Computed values

HSE06 predicts that an O atom (bonded to 2 Si at 1.60 to 1.64 Å with an angle of 142°; 2.7 Å from the defect's centre; 1.7 Å into the Si from the interface) at interstitial O (charge 0; 0.1 Å into the Si from the interface) in a stack of Si(001)–SiO2 interface subjected to a biaxial compression of 1.5% (remark: one small model of the interface) has an IAO-derived net atomic charge q(O) in the ground state of -0.93 e.
LAK on r2SCAN geometries predicts that an O atom (bonded to 4 In; 3.37 Å from the defect) at an O vacancy holding two H (charge 0; as two H on metals; the missing O was bonded to 3 In; nearest metals In at 2.0 Å, In at 2.1 Å, In at 2.2 Å, In at 3.3 Å and Zn at 3.3 Å) in amorphous In-Zn oxide (In:Zn = 5:1) (remark: such values missed their lab check; a learned potential made the glass) has a ¹⁷O quadrupole coupling constant (C_Q) of 3.02 MHz.
transition-state theory with Eckart tunneling on ωB97M-V//ωB97X-D3(BJ) gives the gas-phase reaction Hf(OH)Cl3 + H2O → Hf(OH)2Cl2 + HCl (remark: this method missed its lab check on rates) a common logarithm of the high-pressure limiting rate coefficient in cm³ molecule⁻¹ s⁻¹ at 100 °C of -15.5, a common logarithm of the high-pressure limiting rate coefficient in cm³ molecule⁻¹ s⁻¹ at 200 °C of -14.9, a common logarithm of the high-pressure limiting rate coefficient in cm³ molecule⁻¹ s⁻¹ at 300 °C of -14.5 and a common logarithm of the high-pressure limiting rate coefficient in cm³ molecule⁻¹ s⁻¹ at 400 °C of -14.2.
r2SCAN+rVV10//rev-vdW-DF2 gives the reaction Ru(tmm)(CO)3* → Ru(CO)3* + tmm* on Al-terminated RuAl(100) precovered with 16.1 H per nm² (1.61 nm² cell, tmm: trimethylenemethane) (remark: the same calculation in rev-vdW-DF2 missed its lab check on clean surfaces' barriers; DFT didn't follow the whole path; the clean surface's value is doubtful; it binds differently on the clean surface) a coverage-induced shift of the transition-state energy from its clean-surface value, both relative to the gas phase of -0.98 eV.